DFT results

Q: What does DFT (PBE) give for LaIr2 [Fd-3m]?
A: The net moment is 0.00 μB/atom.

Task: estimate the DFT (r2SCAN) result for LiMgRuSn [F-43m].
Answer: density 6.45 g/cm³, cohesive energy 3.47 eV/atom and states at Fermi level 0.45 per eV per atom